Simulation summary

Compound & Symmetry & Case & Method & Remark & Result \\
\hline
In2Ni6SbSn & P-6m2, #187 & - & r²SCAN & - & ΔH_f -0.11 eV/atom \\
Fe7Ni2 & - & thin (0001)-oriented layer, about 7 Å thick ({111} on the underlying cubic axes), with Ru for the outermost Fe & HISS & doubtful & WF 4.00 eV \\
F2MgMn2O8P2 & P1, #1 & neutral F-site vacancy (next to 1 Mg and 1 Mn), 30-atom cell & HSE & - & calculated maximum bandgap in the neighbourhood of the Fermi energy 2.208 eV; calculated HOMO-LUMO energy gap ΔE_HL 2.208 eV; net magnetic moment of the simulation cell (spin only) 17 μ_B; max. atomic spin moment m_s 4.247 μ_B \\
Cl6CrNa3 & P-31c, #163 & Br at the Cl position, 1 in 24 & DFT-LDA & - & net magnetic moment of the simulation cell (spin only) 12 μ_B; max. atomic spin moment m_s 3.155 μ_B \\
As3SeTe4Y8 & R-3m, #166 & neutral Te-site vacancy (site 2 of 2), 32-atom cell & HISS & - & near-Fermi-level density of states (DOS, window half-width ≈ 0.4 eV) 0.341 states/eV per atom \\
NSc2Sn(11-20) surface & R-3m, #166 & 4.9 Å film & optB88-vdW & - & near-Fermi-level density of states (DOS, window half-width ≈ 0.2 eV) 1.060 states/eV per atom \\
Y4Se3O2 & C2/m & P substituting for Se (6-fold site), 1 in 9 & r²SCAN & - & near-Fermi-level density of states (DOS, window half-width ≈ 0.4 eV) 0.265 states/eV per atom \\
HfPt2Se8Ti & C2, #5 & - & rVV10 & - & calculated E_gap 0.25 eV \\